Calculated properties

Q: What does r2SCAN meta-GGA give for HfWO4 (P213)?
A: The formation energy is -2.31 eV per atom.

Task: estimate the DFT-LDA result for Al5AuMoW (Pmm2).
Answer: formation energy -0.28 eV per atom

Task: estimate the r2SCAN meta-GGA result for ordered InSe0.5S0.5 (P2/m) (remark: doubtful: it relaxed to a cell whose proportions differ from the given one's by over 8%).
Answer: formation energy -0.67 eV per atom

Task: estimate the MACE-MPA-0 (machine-learned potential) result for CoVSi (P-62m).
Answer: formation energy -0.55 eV per atom

Q: What does SCAN+rVV10 give for MnCdSSe (Pmm2) (FM spin arrangement) (remark: doubtful: it includes the strain energy of another functional's geometry)?
A: The formation energy is -0.82 eV per atom.

Q: What does DFT-LDA give for HfTl2Cl4Br2 (C2/m) (remark: doubtful: it includes the strain energy of another functional's geometry)?
A: The formation energy is -1.54 eV per atom.

Task: estimate the PET-OMat-S (machine-learned potential) result for Ni2LaMgAs2 (P-3m1).
Answer: formation energy -0.79 eV per atom

Task: estimate the SevenNet-l3i5 (machine-learned potential) result for Cd3SnSTe3 (P3m1).
Answer: formation energy -0.41 eV per atom

Task: estimate the DFT (PBEsol) result for CdCo2AsP (I4mm).
Answer: formation energy -0.23 eV per atom

Q: What does DFT (PBEsol) give for Mg4CdHgZn2Se8 (Pm)?
A: The formation energy is -0.85 eV per atom.

Task: estimate the PET-OMat-S (machine-learned potential) result for Ni4Pt2PdFe (P-4m2).
Answer: formation energy -0.11 eV per atom

Task: estimate the HSE06 hybrid DFT result for Al4BN4As (R3m) (remark: doubtful: it includes the strain energy of another functional's geometry).
Answer: formation energy -0.87 eV per atom

Q: What does r2SCAN meta-GGA give for NiPt2CoFe6 (P4mm) (remark: doubtful: it includes the strain energy of another functional's geometry)?
A: The formation energy is -0.16 eV per atom.

Q: What does DFT (PBEsol) give for BiZr6Ti (P-3)?
A: The formation energy is -0.14 eV per atom.

Q: What does r2SCAN meta-GGA give for MoZrTi2C4 (C2/m)?
A: The formation energy is -0.78 eV per atom.

Q: What does SCAN give for Zn2TlI5 (C2) (remark: doubtful: it includes the strain energy of another functional's geometry)?
A: The formation energy is -0.77 eV per atom.

Task: estimate the vdW-DF2 result for Sn2Ti2SSe7 (P3m1) (remark: doubtful: it includes the strain energy of another functional's geometry).
Answer: formation energy -0.42 eV per atom

Task: estimate the MACE-MPA-0 (machine-learned potential) result for LiMgIr8Zn2Ga4 (I4/mmm).
Answer: formation energy -0.35 eV per atom

Q: What does DFT-LDA give for AlBSb2 (R3m)?
A: The formation energy is 0.29 eV per atom.

Task: estimate the DFT (PBEsol) result for Co2Pt5SiGe3 (P3m1).
Answer: formation energy -0.26 eV per atom

Task: estimate the HSE06 hybrid DFT result for Zr7AlN2 (Fm-3m).
Answer: formation energy -0.85 eV per atom

Task: estimate the SevenNet-0 (machine-learned potential) result for ZnNi9As2 (P4/mmm).
Answer: formation energy -0.15 eV per atom

Task: estimate the r2SCAN meta-GGA result for CuLa3O6 (P2/m).
Answer: formation energy -3.03 eV per atom

Task: estimate the DFT (PBEsol) result for Ti2YLiO6 (R3).
Answer: formation energy -3.15 eV per atom